DFT results

compound	case	functional	remark	result
Si(001) 2×1 surface with the first layer replaced by Ge, without co-adsorbates	reaction H* + H* → H2(g) (recombinative desorption) at neighbouring atoms of two dimers in one row (Ge-H and Ge-H), 2.36 nm² simulation cell	transition-state theory on r2SCAN+rVV10	this method missed its lab check on barriers; a state with two lone dangling bonds may have a lower, spin-polarized form	decadic logarithm of the kinetic constant in 1/s from the starting configuration of the reaction path at 400 °C 2.7; decadic logarithm of the kinetic constant in 1/s from the starting configuration of the reaction path at 600 °C 5.1; decadic logarithm of the kinetic constant in 1/s from the starting configuration of the reaction path at 800 °C 6.7; decadic logarithm of the kinetic constant in 1/s from the starting configuration of the reaction path at 1000 °C 7.7
H-covered Si(001)-2×1	reaction H* + H* → H2(g) (recombinative desorption) with one atom from each of two neighbouring top atoms that aren't dimerised (SiH-H and GeH-H), 2.36 nm² cell	transition-state theory on r2SCAN+rVV10	this method missed its lab check on barriers; a lower path may exist	log10(k/s⁻¹) at 400 °C -4.2; log10(k/s⁻¹) at 600 °C -0.1; log10(k/s⁻¹) at 800 °C 2.4; log10(k/s⁻¹) at 1000 °C 4.2
non-crystalline SiO₂ with 4.1 surface OH per nm²	reaction O-H* + SiH4 → O-SiH3* + H2 (first ligand exchange), 1.45 nm² simulation cell	transition-state theory on ωB97M-V//r2SCAN+rVV10	r2SCAN+rVV10 missed its lab check on barriers; one patch of a glass that a learned potential made	log k (base 10, s⁻¹) referenced to the adsorbed state, T = 300 °C -3.7; log k (base 10, s⁻¹) referenced to the adsorbed state, T = 400 °C -1.5